{"compound": "Y3PtAl3Sn2", "space_group": "#189", "method": "DFT-r2SCAN", "EFG asymmetry parameter η at the Y site": 0.28, "main component V_zz of the EFG tensor at Pt [×10²¹ V/m²]": -1.71, "EFG asymmetry parameter η at the Pt site": 0.00}